formula  symmetry  functional  result
rhombohedral SnSc3K3S8  R-3m  r2SCAN  rms atomic displacement of potassium per Cartesian direction at 298 K 0.130 angstrom; rms atomic displacement of scandium per Cartesian direction at 298 K 0.093 angstrom; rms atomic displacement of tin per Cartesian direction at 298 K 0.093 angstrom; rms atomic displacement of sulfur per Cartesian direction at 298 K 0.093 angstrom
orthorhombic V2MgO5  Cmcm  r²SCAN+U  rms atomic displacement of magnesium per Cartesian direction at 298 K 0.086 angstrom; rms atomic displacement of vanadium per Cartesian direction at 298 K 0.070 angstrom; rms atomic displacement of oxygen per Cartesian direction at 298 K 0.101 angstrom
orthorhombic NpAgCsS3  Cmcm  r²SCAN+rVV10  rms atomic displacement of cesium per Cartesian direction at 298 K 0.135 angstrom; rms atomic displacement of silver per Cartesian direction at 298 K 0.118 angstrom; rms atomic displacement of neptunium per Cartesian direction at 298 K 0.084 angstrom; rms atomic displacement of sulfur per Cartesian direction at 298 K 0.101 angstrom
monoclinic Ti4La2O11  C2/c  r2SCAN  rms atomic displacement of lanthanum per Cartesian direction at 298 K 0.075 angstrom; rms atomic displacement of titanium per Cartesian direction at 298 K 0.071 angstrom; rms atomic displacement of oxygen per Cartesian direction at 298 K 0.085 angstrom
rhombohedral HgNa4As2  R-3m  r²SCAN+rVV10  rms atomic displacement of sodium per Cartesian direction at 298 K 0.163 angstrom; rms atomic displacement of mercury per Cartesian direction at 298 K 0.144 angstrom; rms atomic displacement of arsenic per Cartesian direction at 298 K 0.130 angstrom
KEu2I5  P21/c  r²SCAN+rVV10  rms atomic displacement of potassium per Cartesian direction at 298 K 0.202 angstrom; rms atomic displacement of europium per Cartesian direction at 298 K 0.135 angstrom; rms atomic displacement of iodine per Cartesian direction at 298 K 0.145 angstrom
ZnMnWO6  P42nm  r²SCAN+U  rms atomic displacement of zinc per Cartesian direction at 298 K 0.077 angstrom; rms atomic displacement of manganese per Cartesian direction at 298 K 0.056 angstrom; rms atomic displacement of tungsten per Cartesian direction at 298 K 0.054 angstrom; rms atomic displacement of oxygen per Cartesian direction at 298 K 0.072 angstrom
double perovskite NbInCa2O6  -  r2SCAN  rms atomic displacement of calcium per Cartesian direction at 298 K 0.086 angstrom; rms atomic displacement of indium per Cartesian direction at 298 K 0.061 angstrom; rms atomic displacement of niobium per Cartesian direction at 298 K 0.058 angstrom; rms atomic displacement of oxygen per Cartesian direction at 298 K 0.085 angstrom